Calculated properties

Within BLYP, neutral Ta$_{\mathrm{V}}$ (site 2 of 2) in monoclinic tantalum tungsten vanadium carbide Ta$_{2}$WV$_{3}$C$_{6}$ [C2/m] (24-atom supercell, elemental reference states) (remark: doubtful: it includes the strain energy of another functional's geometry) is found to have a formation energy of 0.2 eV.
Au$_{\mathrm{Co}}$ in CsCl-type CoGa (sublattice concentration 1/16) was studied in WC, where its average DOS within approximately ±0.4 eV of the Fermi level equals 0.597 states/eV per atom, its spin polarization ratio near the Fermi energy equals 14.25 %, its total magnetization of the cell equals 4.301 μ_B and its largest on-site spin moment equals 0.321 μ_B.
Within GGA-PBEsol, Zr3VMo2Ge4 [Amm2] is found to have an incompressibility of 170 GPa.
Neutral V$_{\mathrm{Mg}}$ in cubic intermetallic MgRh$_{2}$Al [Fm$\bar{3}$m] (32-atom supercell) was studied in HSE, where its average DOS within approximately ±0.4 eV of the Fermi level equals 0.293 states/eV per atom.
Within GGA-PBEsol, Sb substituting for Ge in Sc4Ge2O [I4/mmm] (1 in 10) is found to have a substitutional energy of -0.1 eV.
Sn substituting for Al in LaAg6Al2 [P4/mmm] (1 in 8) was studied in r2SCAN+SOC, where its average DOS within approximately ±0.4 eV of the Fermi level equals 0.386 states/eV per atom.
Within r²SCAN, cubic zirconium tin oxide Zr$_{3}$SnO$_{8}$ [P$\bar{4}$3m] is found to have a longitudinal wave speed c$_{L}$ in a polycrystal of 6.806 km s⁻¹, a speed of sound (shear waves, polycrystal) of 2.826 km s⁻¹ and an elastic Debye temperature θ$_{D}$ of 424.7 K.
a (11$\bar{2}$0)-oriented rhombohedral titanium chromium carbide TiCrC surface [R3m] (8.9 Å thick) was studied in WC, where its average DOS within approximately ±0.2 eV of the Fermi level equals 0.726 states/eV per atom.
Within r²SCAN, neutral V$_{\mathrm{In}}$ (next to 4 In and 8 Ti) in tetragonal intermetallic Ti$_{4}$AgIn$_{3}$ [I4/mmm] (32-atom supercell, elemental reference states) is found to have a formation energy of 2.4 eV.
Within MACE-MPA-0+D3(BJ) (machine-learned potential), neutral Li$_{\mathrm{i}}$ in monoclinic sodium yttrium oxide NaYO$_{2}$ [C2/c] (32-atom supercell, elemental reference states) is found to have a formation energy of 0.3 eV.
Within r²SCAN, Cd substituting for In (site 2 of 4) in In4AlPSb4 [Cm] (1 in 12) is found to have a calculated maximum gap around the Fermi energy of 0.477 eV and a calculated energy of the lowest unoccupied state relative to the highest occupied state of 0.000 eV.
The (11-20) surface of Y2LuScO6 [P-6m2] (5.4 Å film) was studied in GGA-PBEsol, where its calculated minimum vertical band gap equals 2.518 eV.
Cr substituting for V (next to 4 Ti and 4 V) in TiV2Ir [F-43m] (1 in 16) was studied in r²SCAN, where its average DOS within approximately ±0.4 eV of the Fermi level equals 0.763 states/eV per atom.
Within GGA-PBEsol, layered perovskite F$_{4}$NiRb$_{2}$ is found to have a largest on-site spin moment of 1.564 μ_B.
Within r2SCAN+D3(BJ), monoclinic Bi$_{6}$S$_{5}$SeTe$_{3}$ [Cm] is found to have a ΔE$_{f}$ of -0.4 eV per atom.
a (010)-oriented orthorhombic ordered Hg$_{0.5}$Zn$_{0.5}$S surface [Pmn2$_{1}$] (8.0 Å thick) was studied in DFT-LDA, where its E$_{vac}$ − E$_{CBM}$ equals 4.7 eV.